{"compound": "Mg₂(OH)₃Br", "space_group": "R3̄m, No. 166", "method": "GGA-PBE", "volume [Å³/atom]": 12}
{"compound": "Cu3AlS4", "space_group": "I-42m", "method": "r²SCAN+rVV10", "volume [Å³/atom]": 18}
{"compound": "ScMn6Ge6", "space_group": "P6/mmm", "method": "GGA-PBE", "energy of formation [eV/atom]": -0.3}
{"compound": "TaB3", "space_group": "P-62m", "method": "r2SCAN meta-GGA", "volume [Å³/atom]": 8}